Calculated properties

r2SCAN + Boltzmann transport with a constant mean free path gives Ti2Cd (space group I4/mmm) (r²SCAN geometry) (remark: this method missed its lab check; a component's sign depends on the scattering that is assumed) an ordinary weak-field Hall coefficient at 295 K (negative if electron-like) (field along a) of 8.01 ×10⁻¹⁰ m³/C, an ordinary weak-field Hall coefficient at 295 K (negative if electron-like) (field along c) of -6.84 ×10⁻¹⁰ m³/C and an ordinary weak-field Hall coefficient at 295 K (negative if electron-like) (averaged over directions) of 3.06 ×10⁻¹⁰ m³/C.
HSE06 + Boltzmann transport with a constant relaxation time predicts that BaCu2As2 (space group I4/mmm) (r²SCAN geometry) (remark: the same calculation in r2SCAN missed its lab check on Hall coefficients for a constant mean free path) has an ordinary weak-field Hall coefficient at 295 K (negative if electron-like) (field along a) of 3.24 ×10⁻¹⁰ m³/C, an ordinary weak-field Hall coefficient at 295 K (negative if electron-like) (field along c) of 1.36 ×10⁻¹⁰ m³/C and an ordinary weak-field Hall coefficient at 295 K (negative if electron-like) (averaged over directions) of 2.62 ×10⁻¹⁰ m³/C.
RPBE + Boltzmann transport with electron-phonon scattering gives LiMg2Ga (space group Fm-3m) (remark: the same calculation in r2SCAN missed its lab check on Hall coefficients for a constant mean free path) an ordinary weak-field Hall coefficient at 295 K (negative if electron-like) of 3.09 ×10⁻¹⁰ m³/C and a phonon-limited Hall mobility at 295 K of 13 cm²/(V s).
PBEsol + Boltzmann transport with a constant mean free path predicts that body-centered cubic Tl (r²SCAN geometry) (remark: the same calculation in r2SCAN missed its lab check; the lattice has imaginary phonons at 295 K in one or more functionals) has an ordinary weak-field Hall coefficient at 295 K (negative if electron-like) of -0.441 ×10⁻¹⁰ m³/C.
LAK + Boltzmann transport with a constant relaxation time gives Ca6Ag16N (space group Im-3m) (r²SCAN geometry) (remark: the same calculation in r2SCAN missed its lab check on Hall coefficients for a constant mean free path; the mean Hall coefficient's sign depends on the scattering that is assumed) an ordinary weak-field Hall coefficient at 295 K (negative if electron-like) of -0.063 ×10⁻¹⁰ m³/C.
r2SCAN + Boltzmann transport with a constant relaxation time gives LaNiGa (space group P21/c) (r²SCAN geometry, a < b < c setting) (remark: this method missed its lab check on Hall coefficients for a constant mean free path) an ordinary weak-field Hall coefficient at 295 K (negative if electron-like) (averaged over directions) of 0.637 ×10⁻¹⁰ m³/C.
LAK + Boltzmann transport with a constant relaxation time gives Zr9Pt11 (space group I4/m) (r²SCAN geometry) (remark: the same calculation in r2SCAN missed its lab check on Hall coefficients for a constant mean free path; the mean Hall coefficient's sign depends on the scattering that is assumed) an ordinary weak-field Hall coefficient at 295 K (negative if electron-like) (field along a) of -1.93 ×10⁻¹⁰ m³/C, an ordinary weak-field Hall coefficient at 295 K (negative if electron-like) (field along c) of 4.58 ×10⁻¹⁰ m³/C and an ordinary weak-field Hall coefficient at 295 K (negative if electron-like) (averaged over directions) of 0.244 ×10⁻¹⁰ m³/C.
LAK + Boltzmann transport with a constant mean free path predicts that CdMo6Se8 (space group R-3) (r2SCAN structure) (remark: the same calculation in r2SCAN missed its lab check) has an ordinary weak-field Hall coefficient at 295 K (negative if electron-like) (field along a) of 7.61 ×10⁻¹⁰ m³/C, an ordinary weak-field Hall coefficient at 295 K (negative if electron-like) (field along c) of 6.84 ×10⁻¹⁰ m³/C and an ordinary weak-field Hall coefficient at 295 K (negative if electron-like) (averaged over directions) of 7.35 ×10⁻¹⁰ m³/C.
r2SCAN + Boltzmann transport with a constant relaxation time gives ZrPd2 (space group I4/mmm) (r2SCAN structure) (remark: this method missed its lab check on Hall coefficients for a constant mean free path; the lattice has imaginary phonons at 295 K in one or more functionals; the mean Hall coefficient's sign depends on the scattering that is assumed; so anisotropic that a polycrystal's value can lie far from the mean) an ordinary weak-field Hall coefficient at 295 K (negative if electron-like) (field along a) of -4.59 ×10⁻¹⁰ m³/C, an ordinary weak-field Hall coefficient at 295 K (negative if electron-like) (field along c) of 0.613 ×10⁻¹⁰ m³/C and an ordinary weak-field Hall coefficient at 295 K (negative if electron-like) (averaged over directions) of -2.86 ×10⁻¹⁰ m³/C.
r2SCAN with spin–orbit coupling + Boltzmann transport with a constant relaxation time gives PtIn2 (space group Fm-3m) (r2SCAN structure) (remark: the same calculation in r2SCAN missed its lab check on Hall coefficients for a constant mean free path) an ordinary weak-field Hall coefficient at 295 K (negative if electron-like) of 1.19 ×10⁻¹⁰ m³/C.
r2SCAN + Boltzmann transport with a constant relaxation time predicts that tetragonal BaNi2As2 (space group I4/mmm) (r²SCAN geometry) (remark: this method missed its lab check on Hall coefficients for a constant mean free path; a component's sign depends on the scattering that is assumed; so anisotropic that a polycrystal's value can lie far from the mean) has an ordinary weak-field Hall coefficient at 295 K (negative if electron-like) (field along a) of -0.542 ×10⁻¹⁰ m³/C, an ordinary weak-field Hall coefficient at 295 K (negative if electron-like) (field along c) of -0.385 ×10⁻¹⁰ m³/C and an ordinary weak-field Hall coefficient at 295 K (negative if electron-like) (averaged over directions) of -0.490 ×10⁻¹⁰ m³/C.
r2SCAN + Boltzmann transport with a constant mean free path gives Ag3Sb (space group Pmmn) (structure optimized with r2SCAN, axes chosen so that b > c > a) (remark: this method missed its lab check; a component's sign depends on the scattering that is assumed; the bands' parts of the mean Hall coefficient nearly cancel, so unequal scattering could change even its sign) an ordinary weak-field Hall coefficient at 295 K (negative if electron-like) (field along a) of -19.9 ×10⁻¹⁰ m³/C, an ordinary weak-field Hall coefficient at 295 K (negative if electron-like) (field along b) of 3.73 ×10⁻¹⁰ m³/C, an ordinary weak-field Hall coefficient at 295 K (negative if electron-like) (field along c) of 1.38 ×10⁻¹⁰ m³/C and an ordinary weak-field Hall coefficient at 295 K (negative if electron-like) (averaged over directions) of -4.94 ×10⁻¹⁰ m³/C.
LAK + Boltzmann transport with a constant mean free path predicts that Heusler Pd2ScAl (space group Fm-3m) (r2SCAN structure) (remark: the same calculation in r2SCAN missed its lab check; the lattice has imaginary phonons at 295 K in one or more functionals) has an ordinary weak-field Hall coefficient at 295 K (negative if electron-like) of 1.28 ×10⁻¹⁰ m³/C.
r2SCAN with spin–orbit coupling + Boltzmann transport with a constant relaxation time predicts that Rh2Ge (space group Pnma) (at the r2SCAN equilibrium geometry, lattice constants ordered b < a < c) (remark: the same calculation in r2SCAN missed its lab check on Hall coefficients for a constant mean free path) has an ordinary weak-field Hall coefficient at 295 K (negative if electron-like) (field along a) of 1.94 ×10⁻¹⁰ m³/C, an ordinary weak-field Hall coefficient at 295 K (negative if electron-like) (field along b) of -1.51 ×10⁻¹⁰ m³/C, an ordinary weak-field Hall coefficient at 295 K (negative if electron-like) (field along c) of -4.47 ×10⁻¹⁰ m³/C and an ordinary weak-field Hall coefficient at 295 K (negative if electron-like) (averaged over directions) of -1.35 ×10⁻¹⁰ m³/C.
HSE06 + Boltzmann transport with a constant relaxation time gives Nb5Ge3B (space group P63/mcm) (r²SCAN geometry) (remark: the same calculation in r2SCAN missed its lab check on Hall coefficients for a constant mean free path; a component's sign depends on the scattering that is assumed) an ordinary weak-field Hall coefficient at 295 K (negative if electron-like) (field along a) of -5.15 ×10⁻¹⁰ m³/C, an ordinary weak-field Hall coefficient at 295 K (negative if electron-like) (field along c) of -0.929 ×10⁻¹⁰ m³/C and an ordinary weak-field Hall coefficient at 295 K (negative if electron-like) (averaged over directions) of -3.75 ×10⁻¹⁰ m³/C.
PBEsol + Boltzmann transport with a constant relaxation time predicts that LaOs2B2 (space group Fddd) (r²SCAN geometry, a < b < c setting) (remark: the same calculation in r2SCAN missed its lab check on Hall coefficients for a constant mean free path; the mean Hall coefficient's sign depends on the scattering that is assumed; so anisotropic that a polycrystal's value can lie far from the mean) has an ordinary weak-field Hall coefficient at 295 K (negative if electron-like) (field along a) of -5.91 ×10⁻¹⁰ m³/C, an ordinary weak-field Hall coefficient at 295 K (negative if electron-like) (field along b) of -3.28 ×10⁻¹⁰ m³/C, an ordinary weak-field Hall coefficient at 295 K (negative if electron-like) (field along c) of 0.578 ×10⁻¹⁰ m³/C and an ordinary weak-field Hall coefficient at 295 K (negative if electron-like) (averaged over directions) of -2.87 ×10⁻¹⁰ m³/C.
PBEsol + Boltzmann transport with a constant relaxation time predicts that NiRhP (space group P4/nmm) (r2SCAN structure) (remark: the same calculation in r2SCAN missed its lab check on Hall coefficients for a constant mean free path; a component's sign depends on the scattering that is assumed) has an ordinary weak-field Hall coefficient at 295 K (negative if electron-like) (field along a) of -2.60 ×10⁻¹⁰ m³/C, an ordinary weak-field Hall coefficient at 295 K (negative if electron-like) (field along c) of 3.71 ×10⁻¹⁰ m³/C and an ordinary weak-field Hall coefficient at 295 K (negative if electron-like) (averaged over directions) of -0.496 ×10⁻¹⁰ m³/C.
r2SCAN with spin–orbit coupling + Boltzmann transport with a constant relaxation time gives ThCr2Si2-type SrPd2Sb2 (r²SCAN geometry) (remark: the same calculation in r2SCAN missed its lab check on Hall coefficients for a constant mean free path) an ordinary weak-field Hall coefficient at 295 K (negative if electron-like) (field along a) of 1.68 ×10⁻¹⁰ m³/C, an ordinary weak-field Hall coefficient at 295 K (negative if electron-like) (field along c) of -0.932 ×10⁻¹⁰ m³/C and an ordinary weak-field Hall coefficient at 295 K (negative if electron-like) (averaged over directions) of 0.807 ×10⁻¹⁰ m³/C.
r2SCAN with spin–orbit coupling + Boltzmann transport with a constant mean free path predicts that YRuSi (space group Pnma) (at the r2SCAN equilibrium geometry, lattice constants ordered b < a < c) (remark: the same calculation in r2SCAN missed its lab check; so anisotropic that a polycrystal's value can lie far from the mean) has an ordinary weak-field Hall coefficient at 295 K (negative if electron-like) (field along a) of 4.05 ×10⁻¹⁰ m³/C, an ordinary weak-field Hall coefficient at 295 K (negative if electron-like) (field along b) of 9.56 ×10⁻¹⁰ m³/C, an ordinary weak-field Hall coefficient at 295 K (negative if electron-like) (field along c) of 5.89 ×10⁻¹⁰ m³/C and an ordinary weak-field Hall coefficient at 295 K (negative if electron-like) (averaged over directions) of 6.50 ×10⁻¹⁰ m³/C.
r2SCAN + Boltzmann transport with a constant relaxation time gives SrPt3Al2 (space group P6/mmm) (r2SCAN structure) (remark: this method missed its lab check on Hall coefficients for a constant mean free path; so anisotropic that a polycrystal's value can lie far from the mean) an ordinary weak-field Hall coefficient at 295 K (negative if electron-like) (field along a) of 0.886 ×10⁻¹⁰ m³/C, an ordinary weak-field Hall coefficient at 295 K (negative if electron-like) (field along c) of -3.46 ×10⁻¹⁰ m³/C and an ordinary weak-field Hall coefficient at 295 K (negative if electron-like) (averaged over directions) of -0.563 ×10⁻¹⁰ m³/C.
PBEsol + Boltzmann transport with a constant mean free path predicts that YZnSn2 (space group P4/nmm) (r²SCAN geometry) (remark: the same calculation in r2SCAN missed its lab check) has an ordinary weak-field Hall coefficient at 295 K (negative if electron-like) (field along a) of 3.56 ×10⁻¹⁰ m³/C, an ordinary weak-field Hall coefficient at 295 K (negative if electron-like) (field along c) of 2.09 ×10⁻¹⁰ m³/C and an ordinary weak-field Hall coefficient at 295 K (negative if electron-like) (averaged over directions) of 3.07 ×10⁻¹⁰ m³/C.
r2SCAN + Boltzmann transport with electron-phonon scattering gives Ni2AuSn4 (space group R-3m) (remark: this method missed its lab check on Hall coefficients for a constant mean free path; so anisotropic that a polycrystal's value can lie far from the mean; may not be converged) an ordinary weak-field Hall coefficient at 295 K (negative if electron-like) (field along a) of 0.260 ×10⁻¹⁰ m³/C, an ordinary weak-field Hall coefficient at 295 K (negative if electron-like) (field along c) of 0.663 ×10⁻¹⁰ m³/C, an ordinary weak-field Hall coefficient at 295 K (negative if electron-like) (averaged over directions) of 0.394 ×10⁻¹⁰ m³/C and a phonon-limited Hall mobility at 295 K (from the means over directions) of 4.0 cm²/(V s).
r2SCAN with spin–orbit coupling + Boltzmann transport with a constant relaxation time gives Heusler LuPd2In (r²SCAN geometry) (remark: the same calculation in r2SCAN missed its lab check on Hall coefficients for a constant mean free path; the mean Hall coefficient's sign depends on the scattering that is assumed) an ordinary weak-field Hall coefficient at 295 K (negative if electron-like) of 0.054 ×10⁻¹⁰ m³/C.
PBEsol + Boltzmann transport with a constant mean free path predicts that Pd5HgSe (space group P4/mmm) (r²SCAN geometry) (remark: the same calculation in r2SCAN missed its lab check; a component's sign depends on the scattering that is assumed) has an ordinary weak-field Hall coefficient at 295 K (negative if electron-like) (field along a) of 4.46 ×10⁻¹⁰ m³/C, an ordinary weak-field Hall coefficient at 295 K (negative if electron-like) (field along c) of -2.02 ×10⁻¹⁰ m³/C and an ordinary weak-field Hall coefficient at 295 K (negative if electron-like) (averaged over directions) of 2.30 ×10⁻¹⁰ m³/C.